DFT results

| compound | symmetry | system | theory | remark | result |
|---|---|---|---|---|---|
| Cs₂KMoBr₆ | Fm3̄m, No. 225 | - | r2SCAN | - | magnetization M 0.3 μB/atom |
| YGeTaO6 | P-31c | - | HSE06 | - | calculated smallest valence-to-conduction band gap at the same k-point 5.268 eV |
| Pb₃SSe₂ | P3̄m1, No. 164 | - | LDA | - | bulk elastic modulus 60 GPa |
| Li2ZnTi3O8 | P213 | +0.8% biaxial strain in the (001) plane | r2SCAN | without LO-TO splitting | highest-frequency Γ mode without LO–TO splitting 729 cm^-1 |